DFT results

* 9R-BaGeO3: HSE06 heat of formation -2.25 eV per atom
* FrLi3S2 in P-3m1: PBEsol theoretical bandgap 2.45 eV